an O vacancy with added 2 H near the interface of amorphous SiO2 on amorphous InGaZnO4, 5.6 Å into the amorphous SiO2 from interface 1; r2SCAN (remark: one site in one model; the passivant doesn't stay bonded at the defect; includes a wider rearrangement of the stack; an unsure charge correction; not checked against measurements); binding energy (positive if bound) relative to 2 separate atoms of interstitial H 4.1 Å into the amorphous SiO2 (Fermi level at the VBM of amorphous InGaZnO4) 1.44 eV; binding energy (positive if bound) relative to 2 separate atoms of interstitial H 4.1 Å into the amorphous SiO2 (Fermi level at the CBM of amorphous InGaZnO4) 1.44 eV